Simulation summary

## Mo (110), bare, reaction [C4H10N]* + MoCl5 → Cl* + [C4H10N]MoCl4 at a full inhibitor layer of butylamine (bound by BuNH2 → C4H10N* + ½ H2; 5.9 per nm²), slab cell with a surface area of 1.54 nm²
optB88-vdW//r2SCAN+rVV10 results
remark: not checked against measurements; the top may be a constrained point on the way into the layer
TS energy relative to separated reactants: 1.13 eV

## CH3CC* dissociation to CH2CC* + H* at the (111) surface of nickel
r2SCAN+rVV10//rev-vdW-DF2 results
remark: not checked against measurements
reaction energy for separately adsorbed reactants and products: 0.13 eV

## Pt [Fm-3m], isolated [110] nanowire with a diameter of 1.72 nm, made, 43-atom repeat unit
RPBE on rescaled PBEsol geometries results
density of states at the Fermi level: 2.03 states/(eV atom)

## TiN/o-Hf0.5Zr0.5O2/TiN stack in short circuit ((001)-oriented Pca2_1 film, Ti-terminated (111) electrodes), 8 cation planes thick, ordered alloy, rock-salt TiN strained to fit the film, abrupt single-domain model, polarization counted from cubic fluorite, polarized from bottom to top, with one O vacancy between cation planes 3 and 4 from the bottom, on a site that is fourfold in the bulk, one per 79 Å², neutral cell
LDA on r2SCAN+rVV10 geometries results
remark: not checked against measurements; the film became distorted at an interface
ΔE_vac (ref. O2, 0 K, uncorrected): 6.60 eV

## bilayer of α-In2Se3-type Ga2S3 (fourfold side down) in AbBcA BcCaB stacking, stacking sequence read from the bottom up, capital letters denote anions
HSE06-D3(BJ) on r2SCAN+rVV10 geometries results
remark: not checked against measurements
potential step (top vacuum minus bottom vacuum): -3302.7 mV

## Al-terminated θ-CuAl2(001) with one Cu atom 1.0 Å below the surface replaced by Ge, Ge displaced from the lattice site after relaxation
rev-vdW-DF2 results
remark: this method missed its lab check on pure metals
substitution energy of Ge for Cu relative to bulk Ge and bulk Cu: 0.48 eV
E_seg (vs. equivalent site 3.5 Å deep, negative when this site is preferred): -0.73 eV

## CH3CH(CH3)NC(CH3)NC(CH2)CH3 adsorbed on Ni-terminated δ-Ni2Si(100) (axes b < a < c)
rev-vdW-DF2 results
net Bader charge of the adsorbate: -0.77 e
ΔΦ upon adsorption (1 adsorbate per 1.57 nm²): -1.00 eV
largest harmonic frequency of the adsorbed species: 3080 1/cm

## bare (100) face of TiN, reaction Mo(MeCp)(CO)2(NO) → O* + C8H7MoNO2* (Mo(MeCp)(CO)2(NO) = dicarbonyl(methylcyclopentadienyl)(nitrosyl)molybdenum) at a full inhibitor layer of bis(dimethylamino)dimethylsilane (bound by SiMe2(NMe2)2 → SiC4H12N* + C2H6N*; 1.1 per nm²), 1.78 nm² supercell, gas pressure 10 Pa
transition-state theory on r2SCAN+rVV10 results
remark: not checked against measurements; from a constrained structure, not a true saddle; its electronic state is in doubt; the rate leaves out the wait in a deeper state, so may be far too fast; the top may be a constrained point on the way into the layer; with estimated vibrations
Arrhenius activation energy Ea with the adsorbed state as initial state, T = 250 °C: 1.08 eV
log10 of the pre-exponential factor for the reaction from the adsorbed state in s⁻¹ at 250 °C: 13.5
log10 of the first-order rate constant for reaction of the adsorbed species, in s⁻¹, at 250 °C: 3.1
log10(k_rev/s⁻¹) at 250 °C: -11.5
log10 of the fraction of impinging molecules that react at 250 °C: -3.0

## the reaction Ru(Me-amd)2(CO)2* → Ru(CH3NC(CH3)NCH2)(Me-amd)(CO)2* + H* on Ru(10-15), Me-amd: N,N'-dimethylacetamidinate
r2SCAN+rVV10//rev-vdW-DF2 results
remark: the same calculation in rev-vdW-DF2 missed its lab check; DFT didn't follow the whole path
activation energy from the adsorbed reactant: 0.82 eV
transition-state energy referenced to the vapor-phase reactant: -5.62 eV

## CO/CoSi2(110), Co/Si-terminated surface, lateral cell area: 1.21 nm²
optB88-vdW//rev-vdW-DF2 results
remark: not checked against measurements; a forced packing, past saturation
integral adsorption energy per adsorbate at 11.5 nm⁻² (negative if bound): -1.04 eV

## dissociative electron attachment to gas-phase CoCl(OH) forming OH⁻ and CoCl
B2GP-PLYP-D3(BJ)//ωB97X-D3(BJ) results
remark: not checked against measurements; spin-contaminated; an electronic state is unsure
thermodynamic energy threshold E_thr at 0 K: 2.79 eV

## gaseous IrHCl4
PW6B95-D3(BJ)//ωB97X-D3(BJ) results
remark: the singlet is spin-contaminated, so the true gap may be twice this; strong spin-orbit coupling is left out
singlet–triplet gap (ES − ET): 16.7 kJ/mol